Within r²SCAN, trigonal Sr2Al2TiGeO6(BO3)2 in P-3, no. 147 is found to have a B_0 of 120 GPa.
Within r2SCAN+rVV10, monoclinic LiGaSiAs2Te in Cc, no. 9 is found to have a B_0 of 49 GPa.